Calculated properties

Within r²SCAN+rVV10, a top Zr atom (originally bonded to 6 F) carrying 3 I (the surface has 3 F fewer) on ZrF4 (β polymorph), (-111) surface (1.80 nm² surface cell) is found to have a Bader charge of the Zr atom of 2.47 e, a total Bader charge of the ligands of -1.47 e, an outward displacement of the Zr atom of 0.35 Å, a length of the Zr atom's shortest bond to the surface of 2.06 Å and a number of the Zr atom's remaining bonds to the surface of 3.